Simulation summary

Calculations on a zero-bias junction of w-Al$_{0.67}$Sc$_{0.33}$N(0001) with Ti-terminated TiN(111) on both sides (8 cation planes thick, ordered alloy with zigzag chains of the rarer cation, rock-salt TiN strained to fit the film, single domain, with 1/3 F added for each outermost cation at its top interface, at the bottom electrode) with TASK on r²SCAN+rVV10 geometries (remark: the same calculation in r2SCAN+rVV10 missed its lab check; the electrode is strained by up to 5.6%; an interface reacted; a band edge is near the Fermi level in r2SCAN+rVV10, so carriers may spill into the film; includes any change in the interface's bonding) yield a ΔΦ$_{B}$ for electrons (P away from electrode − P toward electrode) of -1.31 eV.